First-principles data

a Σ5 twist (100) grain boundary in Cu with its roomy atom taken out and its tight atom taken out; r²SCAN (VASP, on a learned potential's structure, coarse mesh); average segregation energy per defect -0.516 eV; grain boundary energy per unit area 1.57 J m⁻²
a (20-23) grain boundary in Ru with C in hole 1; PET-MAD (a learned potential); average segregation energy per defect -1.27 eV; grain boundary expansion 0.355 Å
B-doped a-Ni0.50Si0.50/Si contact (sample 2, dopant on Si site 1 in plane 2, with 4 Si neighbors); PET-MAD (a learned potential, unrelaxed); segregation energy ΔE_seg vs. bulk -0.0862 eV
Σ5(310) Mo GB with P_i at site 1; r2SCAN meta-GGA; average segregation energy per defect -2.41 eV; grain boundary expansion 0.761 Å; resistance-area product 1.195 fΩ m²